With r2SCAN+rVV10 shifted to the HSE06 gap, we obtain for USnS4 [C2/m] a calculated energy difference ΔE (absorption onset minus band gap) of 0.32 eV, a direct absorption edge (α = 10 μm⁻¹) of 1.59 eV, an α_direct at λ = 589 nm of 25 per μm and an ideal solar cell efficiency η (thickness L = 0.5 μm, direct absorption) of 21.3 %. With HSE, we obtain for Ni3Ge2O5(OH)4 [P31m] a size of the largest magnetic moment inside any nickel atomic sphere of 1.72 μB. Calculations on As2 Ni8 Si1 [C2/m] with r²SCAN yield an ε_2 at 3 eV excluding the intraband (Drude) term of 10 and an ε_2 at 5 eV excluding the intraband (Drude) term of 7.8. Calculations on S1 Sn3 Te2 [Immm] with r2SCAN+rVV10 yield an ε_2 at 3 eV excluding the intraband (Drude) term of 16 and an ε_2 at 5 eV excluding the intraband (Drude) term of 3.1. With r²SCAN, we obtain for Ge2 Hf3 [P4/mbm] a cell volume per atom of 19 Å3/atom. Calculations on Ag1 Co1 F6 Fr2 [Immm] with r2SCAN+U yield an energy separation to the next valence band of the same spin of 0.01 eV. With r²SCAN, we obtain for Ti8CoNi3 [P4/mmm] a magnetic moment per atom of 0.0 μB/atom. Calculations on Ba2 Bi2 Sr1 [Ibam] with r2SCAN+rVV10 yield a mean Bader charge on barium atoms of 1.29 e, a mean Bader charge on strontium atoms of 1.28 e and a mean Bader charge on bismuth atoms of -1.93 e. Calculations on Ba2 Cu1 Ga6 Ru1 [R-3m] with r²SCAN yield a ρλ along the worst axis of 37.0 ×10⁻¹⁶ Ω m². With r2SCAN+U, we obtain for Cr3 O16 P4 Sb1 [Pm] a hole effective mass along the b axis of 1.6 mₑ, an effective hole mass along a direction 2° from the a axis of 8.1 mₑ and a m_h at 2° to the (001) plane normal of 41 mₑ. Calculations on LiGaF4 [Cmmm] with r2SCAN shifted to the HSE06 gap yield a direct absorption edge (α = 1 μm⁻¹) of 8.48 eV, a calculated energy difference ΔE (absorption onset minus band gap) of 0.32 eV, a direct absorption edge (α = 10 μm⁻¹) of 8.93 eV, an α_direct at λ = 589 nm of 0.00 per μm and an ideal solar cell efficiency η (thickness L = 0.5 μm, direct absorption) of 0.0 %. Calculations on Ca1 O9 P2 V2 [Pnma] with r2SCAN+U yield a B/G ratio of 1.93, a longitudinal speed of sound of 7.01 km/s, a shear wave velocity of 3.88 km/s, a mean sound velocity v_m of 4.32 km/s, a θ_D of 562 K and a minimum lattice thermal conductivity κ_min of 1.6 W/(m·K). Calculations on B2 Cr1 O4 [C2/c] with r2SCAN+U yield a band gap pressure coefficient of -13.5 meV/GPa, a calculated hydrostatic deformation potential of the gap (dE_g/dlnV) of 2.11 eV, a calculated dE_g^dir/d ln V of 1.95 eV, a d ln M/d ln V of 0.19 and an incompressibility K of 156 GPa. With r²SCAN, we obtain for Ir1 Mo2 Nb3 [Cmmm] an absorption cross section per unit volume of a small sphere in water from 400 to 700 nm of 10 μm²/μm³ and an absorption cross section per unit volume of a small sphere in water from 700 to 1350 nm of 2.5 μm²/μm³. With r²SCAN, we obtain for Ca2Zn4AlSi3 [P-4m2] an electric field gradient V_zz at Ca of 1.26 ×10²¹ V/m², an EFG asymmetry parameter η at the Ca site of 0.53, an absolute value of eQV_zz/h at the calcium nucleus of 1.24 MHz, a highest zero-field quadrupole resonance frequency of the Ca nuclei of 0.258 MHz, an electric field gradient V_zz at Al of -3.12 ×10²¹ V/m² and an EFG asymmetry parameter η at the Al site of 0.00. With r2SCAN+U, we obtain for Cu3 Fe1 O6 [Cmmm] a minimum Cu–O interatomic distance of 1.80 Å and a minimum Fe–O interatomic distance of 2.03 Å. Calculations on Al3 Hf2 N3 Zr4 [C2/c] with r²SCAN yield an electric field gradient V_zz at Hf of 5.96 ×10²¹ V/m², an EFG asymmetry parameter η at the Hf site of 0.17, an absolute value of eQV_zz/h at the hafnium nucleus of 486 MHz and a highest zero-field quadrupole resonance frequency of the Hf nuclei of 104 MHz. Calculations on Ba2BiZnO5 [Cmc21] with r²SCAN yield a mean Bader charge on barium atoms of 1.56 e, a mean Bader charge on bismuth atoms of 2.08 e, a mean Bader charge on zinc atoms of 1.23 e and a mean Bader charge on oxygen atoms of -1.28 e. Calculations on Mn1 Ru3 Sc2 [P6_3/mmc] with r2SCAN+SOC yield a MAE/V of 0.87 MJ/m³ and a magneto-crystalline anisotropy energy E_MCA of 0.52 meV per magnetic atom. Calculations on Cu1 Pd6 W1 [P4/mmm] with r²SCAN yield a mean Bader charge on tungsten atoms of 1.19 e, a mean Bader charge on palladium atoms of -0.24 e and a mean Bader charge on copper atoms of 0.25 e. With r2SCAN+rVV10 shifted to the HSE06 gap, we obtain for Ba3 Lu1 S6 Y1 [R-3c] a direct absorption edge (α = 1 μm⁻¹) of 3.26 eV, a calculated energy difference ΔE (absorption onset minus band gap) of 0.06 eV, a direct absorption edge (α = 10 μm⁻¹) of 3.32 eV, an α_direct at λ = 589 nm of 0.00 per μm and an ideal solar cell efficiency η (thickness L = 0.5 μm, direct absorption) of 2.4 %. Calculations on Ba3 Ca1 Se4 [Cmmm] with HSE yield a calculated minimum vertical gap between the valence and conduction bands of 2.76 eV, a calculated band gap with SOC of 2.58 eV and a calculated smallest direct gap including spin–orbit coupling (SOC) of 2.61 eV. With r²SCAN, we obtain for Au1 Ba1 Ge3 Sr1 [Fmmm] an ε_2 at 3 eV excluding the intraband (Drude) term of 11 and an ε_2 at 5 eV excluding the intraband (Drude) term of 7.3. With r²SCAN, we obtain for Au4 Mg2 Sr1 [I4/mmm] a cell volume per atom of 20 Å3/atom. With r2SCAN+SOC, we obtain for Cs1 Mn3 O6 [C2/m] a MAE/V of 0.18 MJ/m³ and a magneto-crystalline anisotropy energy E_MCA of 0.058 meV per magnetic atom. Calculations on RbPbAsO4 [P21/m] with r²SCAN yield an E_g (r2SCAN, no SOC) of 3.91 eV. With r2SCAN+rVV10, we obtain for Ni2 Se1 Te3 [C2/m] an elastic stiffness constant C46 of 9.1 GPa. With r²SCAN, we obtain for Al1 Ca2 Pt3 [R-3m] a colour parameter L* of 84, a color coordinate a* of -1, a CIE b* of 12 and a chroma (C*_ab) of 12. With r²SCAN, we obtain for In1 Mg6 Pt2 [Immm] an absorption cross section per unit volume of a small sphere in water from 400 to 700 nm of 18 μm²/μm³ and an absorption cross section per unit volume of a small sphere in water from 700 to 1350 nm of 2.9 μm²/μm³. Calculations on Cr1 S6 Sc2 Zr1 [R3] with HSE yield a calculated minimum vertical gap between the valence and conduction bands of 0.64 eV. Calculations on Rb3V2Br9 [P63/mmc] with r2SCAN+U+rVV10 yield an effective mass of conduction electrons within the a–b plane of 1.9 mₑ and an effective electron mass in the c direction of 1.4 mₑ. Calculations on the 99Ru Mössbauer effect in In3 Ru1 Y2 [P6_3/mmc] with r²SCAN yield a Ru isomer shift relative to Ru metal of -0.57 mm/s, a signed quadrupole coupling constant (QCC) of Ru of 0.10 mm/s, an electric field gradient V_zz at Ru of 1.29 ×10²¹ V/m² and an EFG asymmetry parameter η at the Ru site of 0.00.